* bare Cu(111), surface Cu atom (bonded to 9 Cu, and to Hf of the adsorbate; 0.2 Å below the adsorbate-free surface's top heavy atom) beside intact adsorbed HfCl4, coverage 1.14 per nm²: RPBE ΔSCF on r2SCAN+rVV10 geometries (remark: its lab check passed, but had no case like this) core-level Cu 2p3/2 binding energy (from the Fermi level, calibrated to one measured line) 933.22 eV, core-level Cu 2p3/2 binding-energy shift (relative to the substrate's own line) 0.41 eV